[DFT (PBEsol)] CdMgO3Zn (space group P3m1): lattice constant a = 3.318 Å, lattice constant c = 8.325 Å, density = 5.232 g/cm³, mean distance to the nearest neighbour = 1.998 Å, shortest distance between two atoms = 1.949 Å
[DFT (PBE)] AlB2P3 (space group P3m1), (11-20) face, t_film = 6.8 Å: theoretical smallest direct gap = 0.784 eV
[AM05] In2Ga2AlAs5 (space group R3m), (11-20) surface, 8.3 Å film: electron affinity = 3.77 eV
[DFT (PBEsol)] Nb2SC MAX phase (space group P63/mmc), (11-20) surface, 8.2 Å film: mean distance to the nearest neighbour = 2.233 Å, distance between the film's outermost nuclei = 6.987 Å, shortest distance between two atoms = 2.104 Å
[DFT (r2SCAN)] L12 NiPt3 (space group Pm-3m): density of states within about 0.4 eV of the Fermi level = 1.193 states/eV per atom, spin polarisation near the Fermi level = -42.43 %, largest spin moment on one atom = 0.991 μB
[MACE-MPA-0+D3(BJ) (machine-learned potential)] HfSnS2Se2 (space group P2/m), sheet, 1 layer: formation energy = -0.85 eV/atom
[DFT-LDA] OS5Y4 (space group P21212) (remark: doubtful: it includes the strain energy of another functional's geometry): energy of mixing from Y2O3 and Y2S3 in the Pbcn structure = 38.33 meV/atom
[DFT (PBE)] GeS4Se4Sn3, sheet (remark: doubtful): ionization energy = 6.20 eV
[DFT-LDA] MoW2 (space group Fmmm), (010) face, t_film = 11.1 Å: density of states within about 0.2 eV of the Fermi level = 0.715 states/eV per atom
[hybrid DFT (HSE06)] BiSbSe4Sn (space group R3m), sheet, 2-layer (remark: doubtful): ionization energy = 5.68 eV
[DFT-LDA] PtSeS (space group P3m1), Sb substituting for S (site 2 of 3), 8.33% Sb: density of states within about 0.4 eV of the Fermi level = 0.254 states/eV per atom
[BLYP+D3] CaZnO2 (space group R-3m), (11-20) surface, 8.0 Å film (remark: doubtful: it includes the strain energy of another functional's geometry): surface energy = 1.86 J/m2